Computed values

With r2SCAN, we obtain for Hf<sub>2</sub>Al<sub>5</sub> in Cmcm a magnetic moment of 0.00 Bohr magnetons per atom. Calculations on Mg<sub>3</sub>AlP<sub>3</sub> in P6<sub>3</sub>mc with r2SCAN yield a magnetic moment of 0.00 Bohr magnetons per atom. With r2SCAN+rVV10, we obtain for KMgCl3 in P63/mmc a magnetic moment of 0.00 Bohr magnetons per atom. With r2SCAN, we obtain for Ca<sub>3</sub>Pd<sub>13</sub> in Im-3m a magnetic moment of 0.00 Bohr magnetons per atom.